According to r2SCAN+rVV10, one Sr atom on free-standing monolayer h-BN with a single N vacancy (where it lands from below) has a Bader charge of Sr of 0.88 e, a Hirshfeld-partitioned spin magnetization on Sr of 0.80 Bohr magnetons, a total spin magnetic moment of 1 Bohr magnetons, a closest Sr–B distance of 2.74 Å and a closest Sr–N distance of 2.80 Å.

According to DFT-r2SCAN, an extra Sr atom in hydrogenated amorphous silicon carbonitride (SiCN:H) with 39% H (charge 0, mean over cells) (remark: the glass is a bond-switching model) has a Bader charge of strontium (Sr) at the beginning of the diffusion hop of 1.58 e, a net spin moment at the initial site of the migration path of 0 Bohr magnetons, a minimum Sr–neighbour separation at the beginning of the migration path of 2.45 Å and a strain energy of the glass in the initial state of migration of 4.66 eV.